Simulation summary

Task: estimate the r2SCAN+rVV10 result for Fm-3m Al(111) on P63/mmc MgMoN2(10-14), fit 2 (remark: this method failed a lab check: work of separation).
Answer: work of separation per unit area 2.97 J/m²

Task: estimate the DFT-r2SCAN result for a (123)-oriented intermetallic La3Ga2Al9 surface [Immm].
Answer: E_surf 0.87 J/m²

Q: What does r2SCAN+rVV10 with HSE06 band edges give for R-3m NaRhO2(0001) on R-3c GaF3(01-12)?
A: The VBO (film − the substrate) is 6.18 eV and the CBO (film − the substrate) is 1.67 eV.

Task: estimate the r2SCAN+rVV10 result for Pt(110) on BeS(110) (remark: this method failed a lab check: work of separation).
Answer: work of separation per unit area 1.72 J/m²

Q: What does r2SCAN+rVV10 give for In(101) on TaSb2(10-1), fit 3?
A: The work of separation per unit area is 1.17 J/m², the minimum distance across the interface d_min is 2.90 angstrom and the Φ(film) − Φ(substrate) is -1.02 eV.

Q: What does r2SCAN+rVV10 with HSE06 band edges give for an AlAs(110)/InN(11-20) stack?
A: The VBO (film − the substrate) is 0.769 eV and the CBO (film − the substrate) is 2.06 eV.

Q: What does r2SCAN+rVV10 give for the (11-20) surface of Ti5CuBi3 [P63/mcm]?
A: The work function Φ is 4.07 eV.

Task: estimate the r2SCAN+rVV10 result for ScNiSb(100) on BaMg2P2(10-11).
Answer: work of separation per unit area 1.32 J/m², minimum distance across the interface d_min 2.16 angstrom and interface dipole potential 1.16 eV

Task: estimate the r2SCAN+rVV10 result for Pbam Y4C5(100) on Ibam SiSe2(110) (remark: this method failed a lab check: work of separation).
Answer: work of separation per unit area 1.06 J/m²

Q: What does r2SCAN+rVV10 give for P4/mmm Sr2Nb5O9(001) on P42/mnm TaO2(110), fit 3?
A: The work of separation per unit area is 1.28 J/m², the minimum distance across the interface d_min is 2.47 angstrom and the Φ(film) − Φ(substrate) is -1.51 eV.

Q: What does r2SCAN with HSE06 band edges give for Sb on Ga2AsP(110) (remark: this method failed a lab check: a barrier's change between two contacts on one III–V crystal; this method failed a lab check: a barrier's change between two nitrides or other such compounds on Si or Ge)?
A: The E_c − E_F at the interface is 1.02 eV and the E_F − E_v at the interface is 0.789 eV.

Task: estimate the r2SCAN+rVV10 with HSE06 band edges result for a BAs(110)/orthorhombic BaTiO3(010) stack.
Answer: VBO (film − the substrate) 3.15 eV and CBO (film − the substrate) 1.38 eV